Simulation summary

When Mn5Co (P-62m, #189) is calculated with DFT-PBEsol, the volume is 10.2 Å³/atom.